## Na2NiP2 (Cmcm), (110) surface
the study of adsorption in HSE06 (starting from r2SCAN's structures) results
remark: at this coverage
H adsorption energy (HSE06): 0.77 eV
difference in adsorption energy (H minus CO) at the HSE06 level: 0.96 eV

## Zr<sub>5</sub>Sn<sub>3</sub>N(11-22) surface (P6<sub>3</sub>/mcm, #193)
the study of adsorption in HSE06 (starting from r2SCAN's structures) results
H adsorption energy (HSE06): -1.24 eV

## Hf<sub>2</sub>PSe<sub>2</sub>(0001) surface (R-3m, #166)
the study of adsorption in HSE06 (starting from r2SCAN's structures) results
H adsorption energy (HSE06): 1.17 eV

## HfZrO (P21/c), (011) surface, slab: large
the study of adsorption in HSE06 (starting from r2SCAN's structures) results
H adsorption energy (HSE06): -0.84 eV

## CaCu5-type LaCu<sub>5</sub>(10-10) surface (P6/mmm, #191)
the study of adsorption in HSE06 (starting from r2SCAN's structures) results
H adsorption energy (HSE06): -0.78 eV

## MgHf<sub>3</sub>N<sub>4</sub>(021) surface (Cmmm, #65)
the study of adsorption in HSE06 (starting from r2SCAN's structures) results
H adsorption energy (HSE06): -0.33 eV
Cl adsorption energy (HSE06): -2.32 eV
HSE06 adsorption energy of H relative to that of Cl: 1.99 eV

## K<sub>3</sub>Au<sub>5</sub>In(101) surface (Imma, #74)
the study of adsorption in HSE06 (starting from r2SCAN's structures) results
H adsorption energy (HSE06): -0.54 eV

## AgHg2AlS4 (I-42m), (001) surface
the study of adsorption in HSE06 (starting from r2SCAN's structures) results
H adsorption energy (HSE06): 0.87 eV

## MgAu<sub>2</sub>(131) surface (Cmcm, #63)
the study of adsorption in HSE06 (starting from r2SCAN's structures) results
H adsorption energy (HSE06): 0.035 eV
CO adsorption energy (HSE06): -0.17 eV
difference in adsorption energy (H minus CO) at the HSE06 level: 0.20 eV

## KAlTe<sub>2</sub>(110) surface (I4/mcm, #140)
the study of adsorption in HSE06 (starting from r2SCAN's structures) results
remark: at this coverage
H adsorption energy (HSE06): 1.51 eV

## α-NaFeO2-type SrHfN<sub>2</sub>(10-14) surface
the study of adsorption in HSE06 (starting from r2SCAN+rVV10's structures) results
remark: at this coverage
H adsorption energy (HSE06): -0.13 eV

## Ag<sub>2</sub>CdGeTe<sub>2</sub>Se<sub>2</sub>(100) surface (C2, #5)
the study of adsorption in HSE06 (starting from r2SCAN+rVV10's structures) results
H adsorption energy (HSE06): 1.18 eV